Calculated properties

According to HSE06 + one-dimensional multiphonon theory, Si_i in beta-Si3N4 (M_tot = 1 μ_B at q = -3, M_tot = 0 μ_B at q = -4, metastable state at q = -3) (remark: an unsure charge correction; the repulsion is overstated; such values missed their lab check badly, and real capture can be far faster) has a direct non-radiative multiphonon capture cross-section for electrons at 300 K, defect initially in charge state -3 of 8.3e-23 cm², a direct non-radiative multiphonon capture cross-section for electrons at 450 K, defect initially in charge state -3 of 7.1e-22 cm², an electron trapping coefficient at 300 K via direct multiphonon emission, trap charge state -3 prior to capture of 1.1e-15 cm³/s and an Ea of the electron capture cross section around 300 K, defect initially in charge state -3 of 0.15 eV.

At the ωB97M-V/SMD//B3LYP-D4 level, the first transition state in the aqueous oxidation of the Si-Si bond of Si(OH)3-SiH3 (a cluster model of silicon) by H2O2 (6 further explicit waters, etchant at 1 mol/L, multistep oxidation; at this point: Si-O forms and H transfer) shows a Wiberg bond index of the Si–Si bond to the leaving group of 0.86, an IAO partial charge of the central Si of 1.51 e, a leaving-silicon IAO charge of 0.28 e and a WBI of the forming Si–O bond of 0.33.

According to RPBE, cubic Ta in Im-3m (uniaxial tension along [111] superimposed on a constant hydrostatic pressure of 8 GPa, other stress components relaxed, stress and strain relative to the hydrostatic state) (remark: past the first instability in r2SCAN) has a true tensile stress at 37.5% strain of 31.5 GPa and a true tensile stress at 40% strain of 30.1 GPa.

At the GGA-PBEsol level, Be-doped polar orthorhombic ZrO2 (Pca2₁) with Be on 3.12% of cation sites and charge-compensating vacancies on 1.56% of O sites ((111)-oriented film, ε = -2% (biaxial), one Zr31BeO63 special quasirandom structure, monodomain, x1 along the long cell axis, x3 along P referenced to fluorite) (remark: not checked against measurements) shows an elastic constant C11 of 377 GPa, an elastic constant C22 of 363 GPa, an elastic constant C33 of 329 GPa, an elastic constant C23 of 123 GPa, an elastic constant C13 of 127 GPa and an elastic constant C12 of 165 GPa.

At the ωB97M-V//ωB97X-D3(BJ) level, gaseous YH(OEt) (name: ethoxohydridoyttrium) (remark: not checked against measurements) shows an EA_ad of 0.78 eV.

According to PBEsol on HSE06 geometries, Co_Si in 4H-SiC (4H polytype, charge -2, spin 3/2, on the hexagonal site of Si, about C3v symmetry, nucleus: Si with 4 C at 1.82 to 1.91 Å, 3.07 Å from the atom with the most spin, mean of 6 alike) has a site spin magnetisation (Voronoi-cell integration) of 0.022 electrons.

At the HSE level, Ta_i in monoclinic HfO2 in P2_1/c (charge -2, spin 1/2, about C1 symmetry, nucleus: Hf with 7 O at 2.03 to 2.28 Å, 4.32 Å from the atom with the most spin) (remark: hardly checked against measurements for such a metal; this charge is never the stable one; the orbital term is left out, and may be large; the isotropic part lacks core polarization) shows a smallest-magnitude principal value of the ¹⁷⁷Hf hyperfine tensor of 13.7 MHz, a ¹⁷⁷Hf HFC principal value Aii (second largest in magnitude) of 13.8 MHz and a ¹⁷⁷Hf principal hyperfine coupling constant (largest in magnitude) of 15.1 MHz.

At the r²SCAN level, Cu segregating to the (21-31) twin boundary of hexagonal close-packed Ru (solute replacing Ru at 1.3 Å from the GB plane, coverage of 1 atom per 0.93 nm²) (remark: this method missed its lab check) shows a solute segregation energy, referenced to a substitutional site in bulk Ru (negative values favour segregation) of -0.62 eV.

According to harmonic transition-state theory on r2SCAN+rVV10//rev-vdW-DF2, the reaction CH2CH2CHC* → CHCH2CHC* + H* on Ir(211) (remark: the same calculation in rev-vdW-DF2 missed its lab check on barriers) has a log₁₀ of the forward rate constant kf (s⁻¹) at 200 °C of 10.2, a log₁₀ of the forward rate constant kf (s⁻¹) at 300 °C of 10.7, a log₁₀ of the forward rate constant kf (s⁻¹) at 400 °C of 11.0 and a log₁₀(k_−1/s⁻¹), reverse step, per site with θ = 1 for each reacting adsorbate, T = 300 °C of 6.8.

According to PBE0-D3(BJ), the gas-phase reaction Sc(hmds)3 → Sc(hmds)2 + hmds (hmds: bis(trimethylsilyl)amido) has an interatomic distance from scandium to the nitrogen atom of the leaving ligand in the reactant of 2.034 Å, a total Wiberg-Mayer bond order to the leaving ligand of 0.77, a relaxed force constant (1/compliance constant) of the scissile bond of 200 N/m, a q_Bader(LG), reactant (LG = leaving group) of -0.67 e and a non-ZPE-corrected dissociation energy to fragments in their unrelaxed geometries of 521 kJ mol⁻¹.

At the HSE level, V_C near the interface of 4H-SiC with SiO2 on both polar c-plane faces (SiC side of interface 1 between Si-face 4H-SiC(0001) and SiO2, depth 3.8 Å, site with bonds to 4 Si) (remark: one site in one model) shows a net spin moment of the cell at charge 0 of 0.00 μB and a shortest Si-Si distance across the vacancy in charge state 0 of 2.73 Å.

At the r2SCAN with HSE06 band edges level, Mg on Ga's site in wurtzite GaN in P63mc (with the pure elements as reservoirs) (remark: not checked against measurements) shows a defect formation enthalpy with the Fermi energy at midgap of 0.31 eV and a thermodynamically stable charge state at EF = E_VBM + Eg/2 of -1 e.

According to scalar-relativistic ωB97M-V, a pair of neutral Re and Pt atoms in vacuum (lowest electronic state found, relative to the separated-atom limit) (remark: not checked against measurements; lacks spin-orbit coupling, which matters here) has a potential energy of interaction with the atoms 1.1 Å apart of 186.1 eV, a potential energy of interaction with the atoms 1.2 Å apart of 114.0 eV, a potential energy of interaction with the atoms 1.3 Å apart of 69.69 eV, a potential energy of interaction with the atoms 1.4 Å apart of 42.04 eV, a potential energy of interaction with the atoms 1.5 Å apart of 24.90 eV and a potential energy of interaction with the atoms 1.6 Å apart of 14.32 eV.

At the PBE0-D3(BJ)//ωB97X-D3(BJ) level, the gas-phase dissociative ionization e⁻ + BCl(NEt2) → BCl⁺ + NEt2 + 2 e⁻ (remark: not checked against measurements) shows a thermochemical onset at 0 K of 13.55 eV.

According to transition-state theory on PBE0-D3(BJ), the gas-phase reaction Se(NHMe)2 → SeH(NHMe) + HN=CH2 (remark: not checked against measurements) has a lg(k∞/s⁻¹) at T = 200 °C of -8.3, a lg(k∞/s⁻¹) at T = 300 °C of -4.5 and a lg(k∞/s⁻¹) at T = 400 °C of -1.8.

At the r2SCAN+rVV10 level, Si(100)-(2×1) with one OH and one H on each dimer (OH all on the same side of the row) and adsorbed SiI4 (non-dissociative adsorption, θ = 0.85 nm⁻²) shows a net charge of the adsorbed species by Bader partitioning of 0.06 e and a change in vacuum level on adsorption of 0.00 eV.

At the rev-vdW-DF2 level, the reaction SiH2CH3* → CH3* + SiH2* on Si-terminated C54-TiSi2(111) (remark: this method missed its lab check) shows an intrinsic activation energy of the surface step, from the adsorbed reactant of 0.85 eV.

According to r²SCAN, an O atom (bonded to 3 Ga; 2.42 Å from the defect) at an O vacancy holding two H (charge 0; as two H on metals; the missing O was bonded to 1 In, 1 Ga and 1 Zn; nearest metals Zn at 2.6 Å, In at 2.6 Å, Ga at 2.7 Å, Zn at 2.9 Å and Zn at 3.2 Å) in a-InGaZnO4 at a low density of 5.53 g/cm³ (remark: not checked against measurements; a learned potential made the glass; with the core hole its sign may differ) has an initial-state ΔBE(O 1s) vs. the O mean in the defect-free film of 0.28 eV and an initial-state contribution to the O 1s binding energy shift, referenced to the same atom with no defect present of -0.12 eV.

According to LC-ωPBE-D3(BJ)/SMD//B3LYP-D4, the cleavage of the Si–N bond by H3PO4 in water for the Si(CH3)(NH2)2-NHSiH3 cluster model of SiCN (3 additional explicit water molecules, 1 M etchant, associative mechanism) (remark: this method missed its lab check; the change with temperature is unreliable; probably overstates the barrier, as another protonated group would leave first; ωB97M-V's Si-N barriers are far below those from measured etch rates) has a lg(k/s⁻¹) per bond from Eyring theory at 80 °C and c(etchant) = 1 mol/L of 4.6 and a lg(k/s⁻¹) per bond from Eyring theory at 160 °C and c(etchant) = 1 mol/L of 6.0.

At the RPBE//r2SCAN+rVV10 level, the reaction OH(surface) + 1/2 Cl2(g) → Cl(surface) + 1/2 O2(g) + 1/2 H2(g) on hydroxylated (0001) surface of α-Al2O3 (15.3 bridging OH per nm²) after OH-to-Cl exchange of 10.2 per nm² (1.37 nm² slab cell) (remark: not checked against measurements; a rebuilt layer, which a real surface needn't reach) shows a mean differential reaction energy over the range from zero to this coverage of 1.51 eV.

According to rev-vdW-DF2, the reaction Mo(N(CH3)2)2* → Mo(CH3NCH2)(N(CH3)2)* + H* on Mo(321) has a stretched C-H bond length in the TS geometry (bond breaking) of 1.53 Å, a ν‡ (magnitude of the imaginary frequency, fixed slab) of 1000 cm-1, a net adsorbate charge at the transition state from Bader analysis of -0.68 e and a ΔZPE‡ (forward) of -0.12 eV.

According to HISS, a-HfO2/a-In3GaZn2O8 interface with a nearby oxygen vacancy (2.8 Å from interface 2 in a-In3GaZn2O8, coordinated by 3 In and 1 Zn) (remark: one site in one model; shallow levels aren't counted; a lower structure may be missing) has a stable charge state at the VBM of amorphous In3GaZn2O8 of 2 e and a stable charge state at the CBM of amorphous In3GaZn2O8 of 0.00 e.

According to r2SCAN molecular dynamics, a knocked-on magnesium atom in cubic MgO in Fm-3m (PKA bonded to 6 O, 184-atom supercell, T = 0 K, recoil about 3° off [211] and 37° from the direction to a bonded neighbor, impact parameter 1.1 Å with the O atom 3.5 Å ahead, single trajectory at a PKA energy of 56.3 eV) has a recoil atom kinetic energy after 3.19 fs of 53.08 eV, a recoil atom kinetic energy after 4.81 fs of 48.53 eV, a recoil atom kinetic energy after 7.05 fs of 41.82 eV, a recoil atom kinetic energy after 10.08 fs of 36.33 eV, a recoil atom kinetic energy after 15.51 fs of 10.47 eV and a recoil atom kinetic energy after 22.87 fs of 3.83 eV.

According to a collision-limit estimate on PBE0-D3(BJ), the gas-phase reaction NbCl4I → NbCl4 + I (remark: not checked against measurements) has an upper bound on log10(k∞/s⁻¹) at 200 °C of 1.0, an upper bound on log10(k∞/s⁻¹) at 300 °C of 3.7 and an upper bound on log10(k∞/s⁻¹) at 400 °C of 5.6.